First-principles data

| Compound | Space group | System | Theory | Remark | Result |
|---|---|---|---|---|---|
| hydrogen-covered diamond (001) with 2×1 periodicity | - | neutral Si atom on C's site, 1.01 nm² supercell | rev-vdW-DF2//r2SCAN+rVV10 | r2SCAN+rVV10 missed its lab check | segregation energy to the first (top) atomic layer from the 9th (negative = energetically favored) -3.14 eV; segregation energy from the ninth to the second atomic layer, negative if favourable -2.00 eV; segregation energy to the 3rd atomic layer from the 9th, between the dimer rows (negative = energetically favored) -1.80 eV; ΔE_seg (L9 → L3, sub-dimer-row site), <0 favourable 0.20 eV; energy change on moving the atom from the ninth to the fourth layer, between dimer rows -1.03 eV; ΔE_seg (L9 → L4, sub-dimer-row site), <0 favourable 0.75 eV |
| hydroxylated anatase TiO₂(001) surface with a terminal OH density of 4.7 nm⁻² | - | reaction OH* + AcOH → OAc* + H2O (surface group's replacement), 1.28 nm² supercell | RPBE//r2SCAN+rVV10 | not checked against measurements | adsorption energy of the reactant before it reacts (negative values mean binding) -0.30 eV; reaction energy after desorption of the gaseous product, relative to the separated reactants 0.54 eV; reaction energy from separated reactants to separated products, best site found 0.31 eV; energy of reaction from isolated reactants to adsorbed products, before any product desorbs 0.53 eV; desorption energy E_des (gaseous product) 0.01 eV |
| zinc-blende BAs | - | Bi_{B}, lowest formation energy configuration for each q | DD-r2SCAN | not checked against measurements | one third of the trace of the isotropic elastic dipole tensor, Tr(P)/3, in the +2 charge state with the Fermi energy at the valence-band edge (positive if the defect expands the lattice) 26.2 eV |
| cristobalite-like GeSe2 | I-42d | interstitial Ag | HSE06 | a lower state may be missing; less sure for a partly filled d or f shell; the host's gap may be too narrow; this method missed its lab check | (-1/+1) level relative to the valence band maximum 1.98 eV; (-1/+1) level's depth below the conduction band minimum 0.47 eV |
| zircon-type ZrSiO₄ | - | V_{Zr}, total magnetic moment 1 μB for q = -3 and 0 μB for q = -4 | DD-r2SCAN | one charge is never the lowest (negative U) | ΔQ in the one-dimensional configuration coordinate diagram (-3/-4) 2.19 amu^½ Å; largest atomic displacement between the -3 and -4 charge states 0.19 angstrom |
| Ge(100)-(2×1), with one OH and one H on each dimer, and every OH on the same side of the row | - | C atom (in C4H12NSi; bonded to 3 H and C; one of 2 alike) of the adsorbed product of the step O-H* + SiH2(NEt2)2 → O-SiH2(NEt2)* + HNEt2, coverage 0.78 per nm² | HSE06 ΔSCF on r2SCAN+rVV10 geometries | its lab check passed, but had no case like this; the product may have lower forms | C 1s BE (vs. E_vac of the adsorbate-free surface, one-point calibration to experiment) 289.64 eV |
| gaseous ZrCl4(thf) | - | name: tetrachloro(tetrahydrofuran)zirconium | G0W0@ωB97X-D3(BJ)//ωB97X-D3(BJ) | not checked against measurements | binding energy of the occupied level numbered 7 from the HOMO, degenerate sets counted once 12.4 eV; binding energy of the occupied level numbered 8 from the HOMO, degenerate sets counted once 12.9 eV; binding energy of the occupied level numbered 9 from the HOMO, degenerate sets counted once 13.1 eV; binding energy of the occupied level numbered 10 from the HOMO, degenerate sets counted once 13.2 eV; binding energy of the occupied level numbered 11 from the HOMO, degenerate sets counted once 13.4 eV; binding energy of the occupied level numbered 12 from the HOMO, degenerate sets counted once 13.8 eV |
| amorphous In-Zn oxide (In:Zn = 1:3) | - | O atom (bonded to 1 In and 3 Zn; 3.01 Å from the defect) at interstitial H (charge -1; as a hydroxyl; nearest metals Zn at 2.4 Å, Zn at 2.9 Å, In at 2.9 Å, Zn at 2.9 Å and In at 3.0 Å) | HSE06 on r2SCAN geometries | such values missed their lab check; a learned potential made the glass; it may ionize in a larger cell; metals trap two of the electrons, and in HSE06 such forms are almost never as stable as charge +1; includes a lasting rearrangement of the glass | electric quadrupole coupling constant C_Q of the O-17 nucleus -2.73 MHz |
| AlOs | Pm-3m | Iᵢ, most stable configuration, I on the site of a displaced Al atom, 8 Os and 7 Al neighboring I, host Al left off lattice positions, relative to I2 gas | RPBE on rescaled r2SCAN geometries | not checked against measurements; the lowest interstitial has a host atom off its site, which may take a high barrier to reach; the small cell strains the interstitial, raising its energy | solution energy without ZPE correction 10.18 eV; zero-point-corrected dissolution energy (zero-point term from r²SCAN) 10.21 eV |
| amorphous In-Ga oxide (In:Ga = 1:5) | - | O atom (bonded to 3 Ga at 1.83 to 1.99 Å), defect-free, quenched sample 7 | r²SCAN | such values missed their lab check; a learned potential made the glass; the sign means little, as η is near 1 | electric quadrupole coupling constant C_Q of the O-17 nucleus -4.90 MHz; quadrupolar asymmetry 0.91 |
| amorphous In-Zn oxide (In:Zn = 5:1) | - | O atom (neighbours In at 2.04 Å (which has 5 O), In at 2.07 Å (6 O), In at 2.11 Å (5 O)), defect-free, quenched sample 5, rearranged to a lower form, 1 eV broadening, energy scale calibrated to ZnO's measured peak | r2SCAN with half a core hole | not checked against measurements; a learned potential made the glass | peak absorption cross section at the oxygen K edge (1st peak out of 4) 0.91 Mb; O K-edge absorption cross section at the 2nd of 4 peaks 0.79 Mb; O K-edge XANES intensity at the top of peak 3 of 4 (as a cross section) 0.69 Mb; O K-edge XAS peak cross-section (peak 4 of 4) 0.68 Mb |
| amorphous Ga-Zn oxide (Ga:Zn = 2:1) | - | O atom (bonded to 2 Ga and 1 Zn; 1.74 Å from the defect) at interstitial H (charge -1; as a hydroxyl; nearest metals Zn at 2.4 Å, Ga at 2.4 Å, Ga at 2.4 Å, Zn at 2.5 Å and Ga at 2.6 Å) | r²SCAN | such values missed their lab check; a learned potential made the glass; metals trap two of the electrons; includes a lasting rearrangement of the glass; the sign means little, as η is near 1 | electric quadrupole coupling constant C_Q of the O-17 nucleus -3.93 MHz; quadrupolar asymmetry 0.98 |
| a single Zn adatom at a close-packed step of Nb(110) | - | - | PBEsol | the same calculation in r2SCAN+rVV10 missed its lab check on metal adatoms | E_ads(step foot) relative to the gas-phase atom (negative = exothermic) -2.232 eV |
| rhombohedral AlLaO₃ | R-3c | V_{La}, total magnetic moment 3 μB for q = 0 and 2 μB for q = -1 | DD-r2SCAN | the spin is unsure; such values missed their lab check | vertical emission energy for radiative electron capture at charge state 0 3.82 eV; E_abs for hole photoemission to the valence band from q = 0 (vertical) 2.42 eV |
| In-Zn-O in the amorphous phase (In:Zn at. ratio 1:5) | - | O atom (neighbours Zn at 1.95 Å (which has 4 O), Zn at 2.02 Å (5 O), Zn at 2.06 Å (5 O), In at 2.29 Å (4 O); 2.26 Å from the defect) at an O vacancy with one H 4.0 Å away (charge -1; as H on metal; the missing O was bonded to 4 Zn; the metals nearest to the vacant site are In at 1.9 Å, Zn at 2.0 Å, Zn at 2.0 Å, Zn at 2.0 Å and In at 3.2 Å) | LAK on r2SCAN geometries | such values missed their lab check; a learned potential made the glass; it may ionize in a larger cell; metals trap two of the electrons, and in HSE06 such forms are almost never as stable as charge +1 | electric quadrupole coupling constant C_Q of the O-17 nucleus 3.12 MHz; quadrupolar asymmetry 0.21 |
| TaSi2 | P6222 | V migration by the vacancy mechanism, on Ta's site, paired with a vacancy of Ta | optB86b-vdW on r2SCAN geometries | the same calculation in r2SCAN missed its lab check; an upper bound | diffusion activation energy at constant vacancy concentration 5.33 eV |